First-principles data

Crystal, Functional, Remark, d_max(Si-Cl) within the adsorbate [Å]
SiCl3N(C(CH3)(NCH3))(CH3) adsorbed on a silicon-terminated CoSi2(111) slab, rev-vdW-DF2, "a lower, chelated state may have been missed", 2.06